Simulation summary

PBEsol run on Ti2CSb (P63/mmc) finished: lowest ω_opt(Γ) (< 0 if imaginary) = 80.28 cm-1
r2SCAN run on AsFrNa2S4 (I-42m), under biaxial strain of +1.5% in the (100) plane finished: lowest ω_opt(Γ) (< 0 if imaginary) = 42.21 cm-1, mean electronic dielectric constant ε∞ = 3.520, orientationally averaged refractive index in the long-wavelength limit = 1.876
HSE06 run on BCu3S4 (I-42m) finished: lowest ω_opt(Γ) (< 0 if imaginary) = 104.3 cm-1
PBEsol run on BaCaNi2Ru2Ge4 (C222) finished: lowest ω_opt(Γ) (< 0 if imaginary) = 91.89 cm-1
r2SCAN run on Cl6GeK2Zn (R3), under biaxial strain of +1.5% in the (10-10) plane finished: lowest ω_opt(Γ) (< 0 if imaginary) = 30.78 cm-1
r2SCAN run on LiVI3 (P63/mmc) (remark: not the ground state) finished: lowest ω_opt(Γ) (< 0 if imaginary) = -170.8 cm-1
PBEsol run on RbLi2Sb (R-3m) finished: lowest ω_opt(Γ) (< 0 if imaginary) = 44.01 cm-1, basal-plane (⊥ c) lattice thermal conductivity at T = 300 K = 1.792 W/(m K), mean phonon thermal conductivity κph at 300 K, excluding phonon-isotope scattering = 1.399 W/(m K)
PBEsol run on CoCu2Ru2 (Immm), same cell size and shape as Ru2Rh2Co finished: lowest ω_opt(Γ) (< 0 if imaginary) = 100.3 cm-1
r2SCAN+D3(BJ) run on AgAsEu4 (Cmmm) finished: lowest ω_opt(Γ) (< 0 if imaginary) = 53.02 cm-1
r2SCAN run on CuF2K (I-42d) finished: lowest ω_opt(Γ) (< 0 if imaginary) = -197.1 cm-1
MACE-MPA-0 (machine-learned potential) run on Sr2IrCuN2 (Pmmm), on the lattice of Ca2IrCuN2 finished: lowest ω_opt(Γ) (< 0 if imaginary) = 67.96 cm-1
MACE-MPA-0 (machine-learned potential) run on Ag2S4TiZn (I-4) finished: lowest ω_opt(Γ) (< 0 if imaginary) = 46.96 cm-1